First-principles data

formula  symmetry  system  method  remark  result
the reaction Ta(CH2)* → Ta* + CH2* on N-terminated ε-TaN(10-11)  -  -  harmonic transition-state theory on rev-vdW-DF2  this method missed its lab check on barriers  base-10 logarithm of the forward reaction rate constant in s⁻¹ at 200 °C 4.3; base-10 logarithm of the forward reaction rate constant in s⁻¹ at 300 °C 5.8; base-10 logarithm of the forward reaction rate constant in s⁻¹ at 400 °C 6.8; 300 °C reverse rate constant per site at unit coverages, log10(k/s⁻¹) 9.1
Pca21-phase HfO2 with magnesium on 3.12% of its cation sites, 1.56% of its O sites vacant to compensate and a further 1.56% vacant without compensation  -  stress-free, one quasi-random Hf31MgO62 cell, uniform polarization reversal with the polar and spacer layers swapping roles  PBEsol  the same calculation in r2SCAN+rVV10 missed its lab check; real films switch at far lower fields  intrinsic Ec from the steepest slope of the path (forward) 16.2 MV/cm; intrinsic coercive field from max. dE/dP along the path, backward switching 10.7 MV/cm
MoSi2  I4/mmm, #139  site-exchange disorder, long-range order parameter 0.76, where 1 is ordered and 0 random, begun with parallel moments  PBEsol  relaxed without spin  typical dNN(Mo–Mo) 3.00 Å; typical shortest Mo–Si distance for each Mo atom 2.53 Å; typical dNN(Si–Si) 2.52 Å
clean (10-10) surface of GaN  -  surface Ga atom (bonded to 3 N, and to Cl of the adsorbate; 0.1 Å below the adsorbate-free surface's top heavy atom) beside intact adsorbed SiMe3Cl, coverage 1.01 per nm²  HSE06 ΔSCF on r²SCAN+rVV10 geometries  its lab check passed, but had no case like this; its calibration, in a metal, may not carry over; at best metastable, as a reacted form is lower  binding energy Eb of the gallium 2p3/2 level with respect to the vacuum level of the surface without adsorbates (calibrated to one measured line) 1122.15 eV
4H-SiC  -  B–vacancy complex (B_C–V_Si), on the hexagonal site of Si and the quasi-cubic site of C, net spin 2 μB at charge -1 and 1 μB at charge -2  HISS  the same atoms are lower as another defect; such values missed their lab check  ΔE_rel at q = -1, initial geometry q = -2 0.41 eV; Huang–Rhys S of the final charge state -1 after a vertical transition at the geometry of charge state -2 6.4; 1D effective phonon energy ħΩ, charge -1, -1/-2 CCD 57 meV; ΔE_rel at q = -2, initial geometry q = -1 0.44 eV; Huang–Rhys S of the final charge state -2 after a vertical transition at the geometry of charge state -1 6.4; 1D effective phonon energy ħΩ, charge -2, -1/-2 CCD 62 meV
diamond cubic Si  Fd-3m  S on Si's site next to Te on Si's site, charge +1, spin 1/2, about Cs symmetry, nucleus: Si with 4 Si at 2.35 to 2.36 Å, 3.85 Å from the atom with the most spin, mean of 2 alike  HSE06  probably depends on the cell's size; sensitive to the k-mesh  net unpaired spin inside the atomic Voronoi polyhedron 0.009 electrons; net s-electron spin within the atom's projector augmented-wave sphere 0.002 electrons; site-projected net spin of p character (PAW sphere) 0.001 electrons
a-SiO2/a-InGaZnO4 stack (model 2)  -  O atom (bonded to 1 Zn at 1.93 Å and 2 In at 2.06 Å; 2.7 Å from the defect's centre; 2.8 Å into the amorphous InGaZnO4 from the interface) at a Ga vacancy with added H (charge -2; 1.1 Å into the amorphous InGaZnO4 from the interface) in a stack  PBEsol ΔSCF on HSE06 geometries  atoms' shifts narrowly missed their lab check; one small model of the interface; includes a wider rearrangement of the stack; atoms move off their sites  O 1s BE shift (reference: mean peak position inside the amorphous InGaZnO4, defect absent) -0.93 eV; initial-state O 1s CLS vs. the mean line of the defect-free a-InGaZnO4 interior -0.90 eV; O 1s CLS, screening part (ref. mean line inside defect-free a-InGaZnO4) -0.03 eV
Int2 of Si-Si bond breaking in Si(SiH3)2(OH)-SiH3 by OH⁻ in aqueous solution (cluster model of silicon)  -  2 further explicit waters, etchant at 1 mol/L, associative path; at this point: with the bond broken and a new group on the center  B3LYP-D4/C-PCM  -  length of the Si–Si bond to the leaving group 4.079 Å